First-principles data

- CaNb₂O₃(PO₄)₂ (C2/c), electron carriers: r2SCAN+SOC Seebeck coefficient (1e+18 cm⁻³ doping, 600 K) -744 μV/K, Seebeck coefficient (1e+19 cm⁻³ doping, 600 K) -545 μV/K, Seebeck coefficient (1e+20 cm⁻³ doping, 600 K) -347 μV/K, Seebeck coefficient (1e+21 cm⁻³ doping, 600 K) -153 μV/K
- chalcopyrite Ga₂AsP (I-42d): r²SCAN (remark: signs depend on the cell's orientation) electro-optic coefficient r41 1.70 pm/V, electro-optic coefficient r63 1.68 pm/V
- TiAsTe (Immm): r²SCAN a-axis plasma energy 2.0 eV, plasma energy ħω_p in the b direction 1.2 eV, ħω_p,c 1.5 eV
- Mg₃BiN (Pm-3m), absolute temperature 600 K: r²SCAN phonon frequency below which 50% of the heat is carried for a grain size of 100 nm 84 cm^-1, phonon frequency below which 90% of the heat is carried for a grain size of 100 nm 312 cm^-1